When a surface Cl atom (bonded to Ge, and to Zn of the adsorbate; 0.1 Å above the adsorbate-free surface's top heavy atom) beside reacted ZnEt2 (split into C2H5ClZn (with Cl from the slab, on Cl) and C2H5 (on Ge)) on Cl-terminated Si0.5Ge0.5(100)-(2×1) (one Cl per dimer atom) (areal coverage of 0.82 per square nanometer) is calculated with r2SCAN+rVV10 (remark: one random arrangement of the alloy; other products may be lower), the bonded Cl–Ge distance is 2.23 Å and the chlorine–zinc bond distance to the adsorbate is 2.62 Å.